Computed values

Calculations on the gas-phase protolysis Hf(N(CH3)2)3Cp + HCOOH → Hf(N(CH3)2)3(HCOO) + CpH with PW6B95-D3(BJ)//ωB97X-D3(BJ) (remark: the same calculation in ωB97M-V missed its lab check on activation energies; part of the path wasn't followed, so the barrier may be higher) yield a H(TS) − H(separated reactants) at 298 K on the singlet (S = 0) surface of 52.6 kJ mol⁻¹.
Calculations on AlEt3 adsorbed on bare GaN(10-10) (molecularly adsorbed at 1.01 per nm²) with r2SCAN+rVV10 (remark: not checked against measurements; counts from the monomer, though the vapour can be largely dimers; at best metastable, as a reacted form is lower in r2SCAN+rVV10) yield an E_ad (negative values indicate attraction to the surface) of -2.90 eV.
Calculations on interstitial H in a non-crystalline In-Ga-Sn mixed oxide (In:Ga:Sn = 4:1:1 by moles of metal) (155-atom supercell, sample 5) with HSE06 (relaxed in HSE06) (remark: a learned potential made the glass; the activation energy is too high, to judge by measurements on In-Ga-Zn oxides) yield a migration energy for long-range transport measured from the global-minimum site, charge state +1 of 1.44 eV.
With r2SCAN-D4//ωB97X-D3(BJ), we obtain for the gas-phase dissociation SbCl3(OMe2) → SbCl2(OMe2) + Cl (remark: not checked against measurements) a bond strength (BDE, 0 K) of 3.44 eV.